Computed values

LAK on r2SCAN+rVV10 geometries gives Br-doped 2H-MoS2 (P63/mmc) with 1% of S sites substituted (3.7×10²⁰ cm⁻³) (bulk layered crystal, periodic array of neutral dopants, at the undoped r2SCAN+rVV10 lattice, site symmetry m, no spin-orbit coupling) (remark: not checked against measurements; another form is close in energy, and other methods may prefer it) an Ω_cell × rms electron–dopant matrix element M_kk′ for k and k′ 0.79 Å⁻¹ apart at 0.01 eV from the band edge of 61 eV Å³.